With DFT-r2SCAN, we obtain for LaPt₄Sr (No. 216) an imaginary part of the interband dielectric function at 3 eV of 16 and an imaginary part of the interband dielectric function at 5 eV of 8.1. With DFT-r2SCAN, we obtain for Ba₂In₂Pd (No. 12) an imaginary part of the interband dielectric function at 0.5 eV of 54, an imaginary part of the interband dielectric function at 0.75 eV of 39, an imaginary part of the interband dielectric function at 1 eV of 23, an imaginary part of the interband dielectric function at 1.25 eV of 20, an imaginary part of the interband dielectric function at 1.5 eV of 17 and an imaginary part of the interband dielectric function at 2 eV of 11. Calculations on Rh₄SnY₅ (No. 123) with DFT-r2SCAN yield an imaginary part of the interband dielectric function at 3 eV of 11 and an imaginary part of the interband dielectric function at 5 eV of 9.4. Calculations on Mg₁₂Y (No. 139) with DFT-r2SCAN yield an imaginary part of the interband dielectric function at 3 eV of 5.1 and an imaginary part of the interband dielectric function at 5 eV of 1.1. With DFT-r2SCAN, we obtain for YAgIn (Pnma) an imaginary part of the interband dielectric function at 3 eV of 9.3 and an imaginary part of the interband dielectric function at 5 eV of 7.8. Calculations on AgCu₂MnS₄ (No. 121) with DFT-r2SCAN yield an imaginary part of the interband dielectric function at 3 eV of 6.8 and an imaginary part of the interband dielectric function at 5 eV of 2.7. Calculations on Co₂Hf₂In (No. 71) with DFT-r2SCAN yield an imaginary part of the interband dielectric function at 3 eV of 16 and an imaginary part of the interband dielectric function at 5 eV of 8.4. With DFT-r2SCAN, we obtain for Al₄HfV₂ (No. 139) an imaginary part of the interband dielectric function at 0.5 eV of 55, an imaginary part of the interband dielectric function at 0.75 eV of 36, an imaginary part of the interband dielectric function at 1 eV of 25, an imaginary part of the interband dielectric function at 1.25 eV of 23, an imaginary part of the interband dielectric function at 1.5 eV of 26 and an imaginary part of the interband dielectric function at 2 eV of 24. Calculations on La₂Ni₅Zn₂ (No. 166) with DFT-r2SCAN yield an imaginary part of the interband dielectric function at 0.5 eV of 90, an imaginary part of the interband dielectric function at 0.75 eV of 66, an imaginary part of the interband dielectric function at 1 eV of 46, an imaginary part of the interband dielectric function at 1.25 eV of 42, an imaginary part of the interband dielectric function at 1.5 eV of 32 and an imaginary part of the interband dielectric function at 2 eV of 20. Calculations on Al₃La₁₂Mg (No. 123) with DFT-r2SCAN yield an imaginary part of the interband dielectric function at 3 eV of 8.6 and an imaginary part of the interband dielectric function at 5 eV of 6.4. Calculations on Ba₂NiO₆Re (No. 225) with r²SCAN+U yield an imaginary part of the interband dielectric function at 3 eV of 0.79 and an imaginary part of the interband dielectric function at 5 eV of 1.6. Calculations on Ca₄PdZn₃ (No. 25) with DFT-r2SCAN yield an imaginary part of the interband dielectric function at 3 eV of 3.9 and an imaginary part of the interband dielectric function at 5 eV of 3.3.